DFT results

tetragonal Hg$_2$CdS$_3$ [I$\bar{4}$m2, #119], (100) surface, 8.3 Å film
functional: WC
theoretical smallest direct gap: 0.943 eV

ZrGa2Al3, (001) film, about 12 Å thick (on the ordered crystal's own axes), with Zn for the outermost Al
functional: PBEsol
density of states within about 0.2 eV of the Fermi level: 0.369 states/eV per atom

AlOCl [Pca21], sheet, 1 layer
functional: MACE-MPA-0+D3(BJ) (machine-learned potential)
formation energy: -2.54 eV/atom

MnZnGa2 [P4/mmm], Fe substituting for Mn, 1 in 8
functional: r2SCAN
density of states within about 0.4 eV of the Fermi level: 0.262 states/eV per atom
spin polarisation near the Fermi level: 10.32 %
net spin moment of the cell: 0.385 μB
largest spin moment on one atom: 3.376 μB

rhombohedral Rh$_4$FeSi$_2$ [R$\bar{3}$m, #166], (10$\bar{1}$1) surface, 3.5 Å film
functional: HSE06
remark: doubtful
spin polarisation near the Fermi level: -9.68 %

tetragonal AlCuV$_2$ [P4/mmm, #123], Ni$_\text{Cu}$, 1 in 8
functional: r2SCAN
substitution energy: -0.39 eV

KZrTe2 [R3m]
functional: HSE06
density of states within about 0.4 eV of the Fermi level: 0.446 states/eV per atom

rhombohedral Ga$_4$Co$_2$RuY [R$\bar{3}$m, #166], (10$\bar{1}$0) surface, 4.7 Å film
functional: HSE06
remark: doubtful
work function: 3.86 eV